First-principles data

## Al(iPr-amd)(C2H5)2 adsorbed on Al/Cu-terminated θ-CuAl2(101), iPr-amd: N,N'-diisopropylacetamidinate
rev-vdW-DF2 results
longest C-N bond length within the adsorbate: 1.50 Å
Al-N bond length within the adsorbate: 2.10 Å